hexagonal Al2 Cu1 Pt1 Ti2(11-20) surface [P-6m2], film thickness 4.3 Å by r2SCAN+SOC (remark: doubtful: it includes the strain energy of another functional's geometry) → surface energy per unit area 1.87 J m-2
monoclinic ordered Ga0.5Al0.5P0.5Sb0.5 [Pm], N substituting for P (N_P) (site 1 of 2), 1 out of 8 by MACE-MPA-0 (machine-learned potential) → ΔE_sub 0.74 eV
PdCuO2 [R-3m] by r²SCAN → atomic volume 11.1 Å^3/atom
tetragonal N2 Te1 U2(101) surface [I4/mmm], film thickness 7.3 Å by PBEsol+SOC → workfunction 2.30 eV
monoclinic Ir1 Nb2 Si2 [C2/m], neutral H interstitial (H_i), pure-element reservoirs, 30-atom supercell by SevenNet-0 (machine-learned potential) → defect formation enthalpy ΔH_f -0.17 eV
orthorhombic ordered In0.25Al0.75As0.25Sb0.75 [Amm2], Ge substituting for Al (Ge_Al) (next to 1 As and 3 Sb), 1 out of 12 by PET-OMAD-S+D3(BJ) (machine-learned potential) → ΔE_sub 0.65 eV
monoclinic S4 Se4 Sn3 Ti1 [C2], neutral vacant Se site (Va_Se) (site 1 of 2), pure-element reservoirs, 24-atom supercell by SevenNet-0 (machine-learned potential) → defect formation enthalpy ΔH_f 0.75 eV
orthorhombic Al12 Ni1 Ru1 [Amm2], neutral vacant Al site (Va_Al) (next to 10 Al and 1 Ni), pure-element reservoirs, 42-atom supercell by GGA-PBEsol → defect formation enthalpy ΔH_f -0.20 eV
monoclinic Ni1 Pd1 Sn4(010) surface [P2_1/c], film thickness 7.0 Å by HSE03 (remark: doubtful: it includes the strain energy of another functional's geometry) → surface energy per unit area 0.60 J m-2
HfPt2NiSi4 [Pm], neutral Hf vacancy, 32-atom cell by DFT-LDA → DOS within ~0.4 eV of E_F 0.357 states/eV per atom
rhombohedral Fe7 Ni1 [R-3m] by GGA-PBEsol → a-axis length 3.961 angstrom, cell length c 19.42 angstrom
trigonal S1 Se2 Zn3 [P31m] by HSE → theoretical widest gap in the density of states around E_F 2.651 eV, theoretical HOMO-LUMO gap 2.651 eV